r2SCAN+U predicts that WPO5 in P212121 has a W phonon band center of 194 cm-1, a P phonon band center of 651 cm-1 and an O phonon band center of 496 cm-1. r²SCAN predicts that AlAuTi in F4̄3m, cubic (at 600 K) has a 50% thermal conductivity accumulation frequency of 61 cm-1 and a 90% thermal conductivity accumulation frequency of 214 cm-1. r2SCAN + spin-orbit coupling gives SnTi₂CaO₆ in Amm2, orthorhombic an undoped Seebeck coefficient α at 900 K (scattering rate ∝ DOS) of 389 μV K⁻¹. r²SCAN gives Sr4Zr4O11 in Pm (remark: signs depend on the cell's orientation) a piezoelectric stress coefficient e11 of -1.17 C/m², a piezoelectric stress coefficient e12 of 0.01 C/m², a piezoelectric stress coefficient e13 of -0.52 C/m², a piezoelectric stress coefficient e15 of -0.03 C/m², a piezoelectric stress coefficient e24 of 0.29 C/m² and a piezoelectric stress coefficient e26 of -0.14 C/m². r²SCAN predicts that Pb₂As₃O₆Br in P2₁/m, monoclinic (at 300 K) has a 50% thermal conductivity accumulation frequency of 53 cm-1 and a 90% thermal conductivity accumulation frequency of 388 cm-1. HSE06 + spin-orbit coupling predicts that holes in Rb2PtAs2 in Cmcm has a Seebeck coefficient α for a doping density of 1e+18/cm³ at 600 K of 684 μV K⁻¹, a Seebeck coefficient α for a doping density of 1e+19/cm³ at 600 K of 485 μV K⁻¹, a Seebeck coefficient α for a doping density of 1e+20/cm³ at 600 K of 285 μV K⁻¹ and a Seebeck coefficient α for a doping density of 1e+21/cm³ at 600 K of 70 μV K⁻¹. r2SCAN + spin-orbit coupling predicts that free carriers (electrons) in HgMg₂Te₃ in Cc, monoclinic has a Seebeck coefficient α for a doping density of 1e+18/cm³ at 900 K of -454 μV K⁻¹, a Seebeck coefficient α for a doping density of 1e+19/cm³ at 900 K of -268 μV K⁻¹ and a Seebeck coefficient α for a doping density of 1e+20/cm³ at 900 K of -148 μV K⁻¹. r²SCAN predicts that Sc₂ZnSe₄ in Fd3̄m, cubic (at 300 K) has a lattice heat conductivity of 6.6 W m⁻¹ K⁻¹, an isotopically pure lattice thermal conductivity of 6.7 W m⁻¹ K⁻¹, a lattice thermal conductivity at a grain size of 100 nm of 3.5 W m⁻¹ K⁻¹, a phonon thermal diffusivity of 4.0 mm²/s, a ρc_v of 1.65 MJ/(m³ K) and a C_v-weighted anharmonic phonon linewidth as % of frequency of 1.4.